amorphous Ga-Zn-O with Ga:Zn = 1:2, O atom (bonded to 4 Zn; 3.42 Å from the defect) at interstitial H (charge +1; as a hydroxyl; nearest metals Zn at 2.5 Å, Zn at 2.5 Å, Zn at 2.7 Å, Zn at 2.9 Å and Zn at 3.2 Å); LAK on r²SCAN geometries (remark: such values missed their lab check; a learned potential made the glass; includes a lasting rearrangement of the glass); NQCC C_Q for ¹⁷O 4.62 MHz
amorphous Ga-Zn-O with Ga:Zn = 2:1, O atom (bonded to 2 Ga and 1 Zn at 1.86 to 2.04 Å), defect-free, melt-quenched sample 1; LAK on r²SCAN geometries (remark: such values missed their lab check; a learned potential made the glass); NQCC C_Q for ¹⁷O 3.87 MHz